Simulation summary

Crystal; Case; Method; Remark; Result
OH-terminated amorphous SiO2 (4.1 OH nm⁻²); gain peak (mostly the antisymmetric Si-O stretch of O bonded to two Si) in the infrared difference spectrum (after less before, reacting groups only, field normal to the surface, 20 cm-1 line width) of the step O-H* + SiMe3Cl → O-SiMe2Cl* + CH4, simulation cell of 1.5 nm²; r2SCAN+rVV10; "such values missed their lab check in r2SCAN+rVV10; one small patch, and a learned potential made the glass; the product may have lower forms"; harmonic wavenumber 1146 cm-1
Si(001)-2×1 with adsorbed H on all spectator sites; band of the antisymmetric Ge-H stretch of GeH3 bonded to Ge (2 modes per cell) at the reacting site after the step GeH4(g) → GeH3* + H* (at the two atoms of one dimer (bare Ge and bare Ge)), simulation cell of 2.4 nm²; r2SCAN+rVV10; the product may have lower forms; "harmonic wavenumber (intensity-weighted mean) 2140 cm-1; anharmonic wavenumber (Morse estimate) 2062 cm-1; harmonic wavenumber with D in place of H 1526 cm-1"